Computed values

bare (110)-oriented tungsten surface, surface W atom (bonded to 10 W, and to C and O of the adsorbate; 0.1 Å above the adsorbate-free surface's top heavy atom) beside intact adsorbed acetone, 0.88 nm⁻² coverage / RPBE ΔSCF on r2SCAN+rVV10 geometries (remark: its lab check passed, but had no case like this) / W 4f7/2 core-electron binding energy (CEBE) from E<sub>F</sub> on a scale anchored to one measured line 31.31 eV / W 4f7/2 chemical shift referenced to the substrate's own W 4f7/2 line -0.08 eV